CHC adlayer on Al-terminated D0_23 ZrAl₃(110), 1.47 nm² cell by rev-vdW-DF2 (remark: the surface itself rearranges) -> work function at an adsorbate density of 5.4 nm⁻² 4.12 eV, average QTAIM (Bader) charge per adsorbate at 5.4 nm⁻² -2.60 e, work function at an adsorbate density of 6.8 nm⁻² 3.73 eV, average QTAIM (Bader) charge per adsorbate at 6.8 nm⁻² -2.31 e, work function at an adsorbate density of 8.2 nm⁻² 3.74 eV, average QTAIM (Bader) charge per adsorbate at 8.2 nm⁻² -2.10 e